Crystal & Space group & Case & Method & Result \\
\hline
LaBa$_{2}$SbO$_{6}$ & R$\bar{3}$, No. 148 & Mn-on-Sb substitution & r2SCAN with HSE06 band edges & transition level above valence band (0/-1) 1.17 eV; transition level below conduction band (0/-1) 4.68 eV; transition level above valence band (-1/-2) 4.09 eV; transition level below conduction band (-1/-2) 1.76 eV; transition level above valence band (-2/-3) 4.59 eV; transition level below conduction band (-2/-3) 1.26 eV \\
colusite Cu$_{13}$Ge$_{3}$MoS$_{16}$ & - & (111)-oriented surface, terminated by 10 S (out of 16 S) over Cu$_{10}$Ge$_{3}$ (out of Cu$_{13}$Ge$_{3}$) and Mo & r2SCAN & work function 5.7 eV \\
Al$_{2}$Ag$_{2}$Te$_{3}$S & C2, No. 5 & F-on-Te substitution, Wyckoff site 2a, (x, y, z) = (0, 0.7, 0), atomic chemical potentials minimizing the defect formation energy & r2SCAN+rVV10 with HSE06 band edges & formation energy with Fermi level at valence band top (charge +1) 1.09 eV; formation energy with Fermi level at valence band top (charge 0) 2.66 eV; formation energy with Fermi level at valence band top (charge -1) 3.44 eV \\
L12 Al$_{3}$Ti & Pm$\bar{3}$m, No. 221 & Al/Ti site exchange, charge: 0 & r2SCAN & energy to exchange two nearby atoms 1.45 eV \\
MgSi$_{16}$O$_{32}$ & P2/m, No. 10 & (110)-oriented surface, terminated by Si (out of Si$_{2}$O$_{3}$) over SiO$_{3}$ (out of Si$_{2}$O$_{3}$) and O & r2SCAN & tensile surface stress averaged over directions 1.1 N/m \\
FeCr2Se4 & C2/m & (001) surface, ending in Se over Cr & r2SCAN & surface energy 0.4 J/m2 \\
CaBa$_{2}$F$_{6}$ & Immm, No. 71 & (001)-oriented surface, terminated by a half-occupied layer of CaF$_{2}$ over 2 F, from the bulk band edges & HSE06 & ionization potential 8.5 eV \\
Co2Ir3 & R-3m & (01-12) surface, ending in Ir over Co, Ir and Co & r2SCAN & work function 5.1 eV \\
Zn$_{2}$MgO$_{3}$ & Imm2, No. 44 & interstitial O & r2SCAN with HSE06 band edges & transition level above valence band (0/-1) 2.73 eV; transition level below conduction band (0/-1) 0.48 eV \\
scheelite-type VLuO$_{4}$ & I4$_{1}$/a, No. 88 & interstitial O & r2SCAN with HSE06 band edges & unpaired electrons (charge +2) 0.00; unpaired electrons (charge +1) 1; unpaired electrons (charge 0) 0.00; unpaired electrons (charge -2) 0.00 \\
BiSr$_{4}$I$_{5}$ & C2/m, No. 12 & I monovacancy, atomic position 4i: 0.33, 0, 0.65 & r2SCAN+rVV10 with HSE06 band edges & unpaired electrons (charge +1) 0.00; unpaired electrons (charge 0) 1 \\
AuYSi & P6$_{3}$/mmc, No. 194 & (0001)-oriented surface, terminated by AuSi over Y and, on the other side, terminated by Y over AuSi & r2SCAN & mean surface energy 1.66 J/m²; mean tensile surface stress averaged over directions 0.7 N/m \\